We ran r2SCAN on Y2Rh4ZnGa3 [P-4m2] and found that its shear modulus of elasticity is 26.8 GPa, its modulus of elasticity in tension is 75.4 GPa, its lateral contraction ratio ν is 0.41, its mass density is 8.13 g cm⁻³, its bulk modulus (K) is 134 GPa and its A^U is 0.41.
We ran r2SCAN on monoclinic KY2OsO6 [No. 14] and found that its theoretical lowest direct bandgap is 1.64 eV and its theoretical Eg^SOC is 1.36 eV.
We ran r²SCAN+rVV10 on C15H9NO3 [P-1] and found that its electron m* at 27° relative to the a axis is 6.9 m0, its electron effective mass at 11° from [101] is 9.4 m0 and its electron effective mass at 15° from the normal to the ac plane is 19 m0.
We ran r²SCAN+U on orthorhombic Na2CaMoF8 [No. 47] and found that its electron effective mass m* is 2.00 m0.
When tetragonal SrAg2SnGe [No. 107] is calculated with r2SCAN, the L* value is 71, the a* is -2, the colour coordinate b* is -7 and the C*ab is 7.
We ran r²SCAN+rVV10 shifted to the HSE06 gap on orthorhombic Cs3AuH4 [No. 44] and found that its static refractive index n(0) is 2.11, its high-frequency dielectric constant is 4.47, its refractive index n (λ = 589 nm) is 2.32, its Δn (long-wavelength limit) is 0.122, its optical anisotropy Δn (589 nm) is 0.214 and its direct absorption edge (α = 1 μm⁻¹) is 2.75 eV.
When Cs2KTlF6 [C2/m] is calculated with r2SCAN, the average volume per atom is 21 Å3/atom.
We ran r²SCAN+rVV10 on orthorhombic C4H14F5N2Sc [No. 72] and found that its enthalpy of formation is -1.1 eV per atom.